compound & space group & method & remark & energy relative to the composition-weighted average of WGeSi and WPdSi in their I4mm forms [meV atom⁻¹] \\
\hline
W3PdGe2Si3 & Fmm2 & TPSS & doubtful: it includes the strain energy of another functional's geometry & 104.2 \\